First-principles data

- Sc4Te5 (space group C2/m), (001) surface: DFT-r2SCAN work function 4.20 eV
- Ga2LuNi(170) (space group Cmcm), spin polarization neglected: DFT-r2SCAN work function 3.50 eV